We ran DFT-r2SCAN on Ta2Pd (space group P4/nmm) and found that its ΔEf is -0.3 eV/atom.

We ran DFT-PBEsol on ordered GeS₀.₂₅Te₀.₇₅ (space group C2/m, no. 12) and found that its ΔEf is -0.1 eV/atom.

We ran SCAN+rVV10 on lanthanum gallium oxide (La₃GaO) (space group P4/mmm, no. 123) and found that its ΔEf is -1.5 eV/atom.

When CaYAuAg (space group F-43m) is calculated with OFR2, the ΔEf is -0.5 eV/atom.

We ran DFT-r2SCAN on BAl₂InN₃P (space group Amm2, no. 38) and found that its ΔEf is -0.8 eV/atom.

When ordered In₀.₂Al₀.₈Sb₀.₂As₀.₈ (space group R3m, no. 160) is calculated with vdW-DF3-opt1, the ΔEf is -0.3 eV/atom.

When AgPN₂ (space group I-42d, no. 122) is calculated with RPA@r2SCAN, the ΔEf is -0.1 eV/atom.

When Hg₃Pb₃Se₅Te (space group P3m1, no. 156) is calculated with revTPSS (remark: doubtful: it includes the strain energy of another functional's geometry), the ΔEf is -0.2 eV/atom.

When Ba₄N₂HI (space group R-3m, no. 166) is calculated with DFT (LDA) (remark: doubtful: it includes the strain energy of another functional's geometry), the ΔEf is -1.0 eV/atom.

When RbKNaBi intermetallic (space group F-43m, no. 216) is calculated with DFT-PBEsol, the ΔEf is -0.4 eV/atom.

When sodium silver gallium telluride (NaAgGa₂Te₄) (space group I-4, no. 82) is calculated with SOGGA, the ΔEf is -0.3 eV/atom.

When A15 Mo3Si (space group Pm-3n) is calculated with RPA@r2SCAN, the ΔEf is -0.3 eV/atom. In the lab, it shows a formation enthalpy of -125.2 kJ/mol (single crystal, 298 K).